DFT results

Within r2SCAN, hexagonal Hf2RuAl3 (space group P63/mmc) is found to have a volume of 16.7 Å³/atom. Within r2SCAN, Ba4Ir2O9 (space group P-3m1) is found to have a ρλ along the worst axis of 563 ×10⁻¹⁶ Ω m² and a transport spin polarization of -100 %. monoclinic ordered Cs0.4Rb0.6H (space group C2/m) was studied in HSE06, where its computed smallest valence-to-conduction band separation at the same k-point equals 3.65 eV and its computed electronic band gap E_g with SOC included equals 3.65 eV. Within r2SCAN, RbLiWO4 (space group Cc) is found to have an electron DOS effective mass of 0.69 m0, an electron effective density of states (Nc) at 300 K of 1.4e+19 per cm³, a gap to the next-higher conduction band of 0.28 eV, an effective mass of a hole (m*_h) of 8.5 m0, a hole density-of-states effective mass of 11 m0 and a N_V (300 K) of 8.6e+20 per cm³. Within r2SCAN, orthorhombic NiIrSi2 (space group Pmm2) is found to have an ε_2 at 3 eV excluding the intraband (Drude) term of 18 and an ε_2 at 5 eV excluding the intraband (Drude) term of 13. orthorhombic Sr4NiTaO8 (space group Cmmm) was studied in r²SCAN+U, where its magnitude of the Ni spin magnetic moment with spin-orbit coupling equals 1.11 μ_B and its spin contribution to the total magnetic moment with SOC equals 1.00 μB per formula unit. Within r²SCAN+U, rhombohedral K3Ce3PuO8 (space group R-3m) is found to have a computed band gap E_g of 0.21 eV. Within r2SCAN, orthorhombic Fe2RuSi (space group Pmmm) is found to have a number of 3d electrons per iron atom in filled states of 6.7, an occupied Fe 3d band centre relative to E_F of -2.74 eV, a number of 4d electrons per ruthenium atom in filled states of 7.6, an occupied Ru 4d band centre relative to E_F of -3.27 eV, a number of 3p electrons per silicon atom in filled states of 2.9 and an occupied Si 3p band centre relative to E_F of -4.87 eV. Within r²SCAN+rVV10, rhombohedral Cr2GeVTe6 (space group R3) is found to have a V quadrupolar coupling constant C_Q (absolute value) of 5.79 MHz and a highest nuclear quadrupole resonance frequency of vanadium of 1.24 MHz. trigonal BiScWO6 (space group P-31c) was studied in r2SCAN, where its number of 6s electrons per bismuth atom in filled states equals 1.8, its occupied Bi 6s band centre relative to the VBM equals -8.71 eV, its number of 6p electrons per bismuth atom in filled states equals 1.1, its occupied Bi 6p band centre relative to the VBM equals -4.81 eV, its number of 3d electrons per scandium atom in filled states equals 1.2 and its occupied Sc 3d band centre relative to the VBM equals -3.79 eV. triclinic Na4PdP2S8 (space group P-1) was studied in r²SCAN + spin-orbit coupling, where its spin splitting of the valence band equals 0.00 meV, its k-linear spin-splitting coefficient of the valence band equals 0.00 eV Å, its spin splitting Δ_CB equals 0.00 meV and its k-linear conduction-band spin-splitting coefficient equals 0.00 eV Å. Within r²SCAN+rVV10, monoclinic PS2 (space group P21) is found to have a m_e* along b of 0.46 m0, an effective mass m_n* for electrons 5° away from [101] of 1.6 m0 and an effective mass m_n* for electrons 8° away from [10−1] of 3.6 m0.